Computed values

With PBEsol on HSE06 geometries, we obtain for Mg on Si's site in 4H-SiC (P63mc) (4H polytype, charge -1, spin 1/2, on the quasi-cubic site of Si, about Cs symmetry, nucleus: Si with 4 C at 1.85 to 1.89 Å, 1.85 Å from the atom with the most spin, mean of 2 alike) (remark: a mean over unlike nuclei or directions) an integrated spin magnetization in the atom's Voronoi volume of 0.007 electrons.
With r2SCAN on HSE06 geometries, we obtain for interstitial N in β-Si3N4 (P63/m) (charge -2, spin 1/2, about C1 symmetry, nucleus: Si with 4 N at 1.70 to 1.76 Å, 2.89 Å from the atom with the most spin) (remark: this charge is never the stable one) an integrated spin magnetization in the atom's Voronoi volume of -0.001 electrons.
With HSE, we obtain for Nb at a substitutional site in silicon (charge 0, spin 1/2, about D2d symmetry, nucleus: Si with 4 Si at 2.35 to 2.36 Å, 7.7 Å from the atom with the most spin, mean of 8 alike) an integrated spin magnetization in the atom's Voronoi volume of 0.000 electrons.
Calculations on La on Hf's site next to interstitial H in monoclinic HfO2 (P21/c) (charge -1, spin 1/2, about C1 symmetry, nucleus: Hf with 7 O at 2.07 to 2.27 Å, 3.15 Å from the atom with the most spin) with DD-PBE0 on HSE06 geometries (remark: this charge is never the stable one) yield an integrated spin magnetization in the atom's Voronoi volume of 0.184 electrons.
With r2SCAN on HSE06 geometries, we obtain for a substitutional Ge impurity at the Si site in α-quartz silica (P3$_2$21) (charge -1, spin 1/2, about C1 symmetry, nucleus: Si with 4 O at 1.60 to 1.64 Å, 2.97 Å from the atom with the most spin) (remark: a lower, rearranged state exists) an integrated spin magnetization in the atom's Voronoi volume of 0.003 electrons.